Simulation summary

crystal  symmetry  system  theory  remark  result
Sb₈Te₃S₉  -  two-dimensional crystal  PBE+D3  doubtful  hole mass (harmonic mean over directions) 0.788 m_e
Na9Sb2P  Immm  -  GGA-PBEsol  doubtful  hole mass (harmonic mean over directions) 0.172 m_e
Zn₂Hg₂CdTe₅  Cm, monoclinic  -  GGA-PBE  -  hole mass (harmonic mean over directions) 0.115 m_e
2H-SnS₂  P3̄m1, trigonal  -  PBE+D3(BJ)  -  hole mass (harmonic mean over directions) 0.665 m_e
Y2ScAlO6  R-3  -  GGA-PBEsol  -  hole mass (harmonic mean over directions) 0.974 m_e; shear modulus (Hill average) 79.37 GPa; Young's modulus (Hill average) 203.5 GPa; elastic constant C11 337.6 GPa; elastic constant C12 139.5 GPa
TiZrSi₂O₈  Pm, monoclinic  -  GGA-PBEsol  doubtful  hole mass (harmonic mean over directions) 2.059 m_e
In6P4SbAs  Cm  -  mBJ  -  hole mass (harmonic mean over directions) 0.182 m_e
AgScP₂S₆  P3̄1c, trigonal  -  LDA  -  hole mass (harmonic mean over directions) 1.398 m_e
AlIn₃P₃Sb  Aem2, orthorhombic  -  BLYP+D3(BJ)  doubtful: the gap is so narrow that the bands may be inverted  hole mass (harmonic mean over directions) 0.390 m_e
Al₃GaIn₂P₆  P31m, trigonal  -  TPSS  -  hole mass (harmonic mean over directions) 0.322 m_e
BiSbSTe₂  R3m, rhombohedral  two-dimensional crystal, 1 layer thick  PBE+D3(BJ)  -  hole mass (harmonic mean over directions) 0.282 m_e
KCsH₂F₄  I422, tetragonal  -  PBE+D3(BJ)  doubtful  hole mass (harmonic mean over directions) 3.687 m_e
Y3GaSc6N10  Pm  -  GGA-PBEsol  doubtful: the gap is so narrow that the bands may be inverted  hole mass (harmonic mean over directions) 0.369 m_e
Mg₆P₃BrCl₂  R32, rhombohedral  -  GLLB-SC  -  hole mass (harmonic mean over directions) 0.795 m_e
AlInScN₃  Imm2, orthorhombic  -  GGA-PBE  -  hole mass (harmonic mean over directions) 0.491 m_e
GaIn₄P₅  Imm2, orthorhombic  -  PBEsol+D3(BJ)  -  hole mass (harmonic mean over directions) 0.137 m_e
Hf₂SSe₃  C2/m, monoclinic  -  PBE+D3(BJ)  -  hole mass (harmonic mean over directions) 0.307 m_e
Zn₃Cd₂Se₄Te  Imm2, orthorhombic  -  GGA-PBE  doubtful  hole mass (harmonic mean over directions) 0.177 m_e
2H-WTe2  P63/mmc  -  r2SCAN+rVV10  doubtful  hole mass (harmonic mean over directions) 0.468 m_e
LiNaGeTeO₆  R3, rhombohedral  -  PBEsol+D3(BJ)  doubtful  hole mass (harmonic mean over directions) 4.681 m_e
Mg2CdZn3O6  R3  -  PW91  doubtful  hole mass (harmonic mean over directions) 0.658 m_e
NbLi₃Te₄  P4̄3m, cubic  -  TPSS  -  hole mass (harmonic mean over directions) 1.248 m_e
ZnMgLi₄SiGeO₈  Pm, monoclinic  -  GGA-PBEsol  doubtful  hole mass (harmonic mean over directions) 2.859 m_e
Cu3In2AlO6  C2/m  -  GGA-PBE  doubtful  hole mass (harmonic mean over directions) 2.854 m_e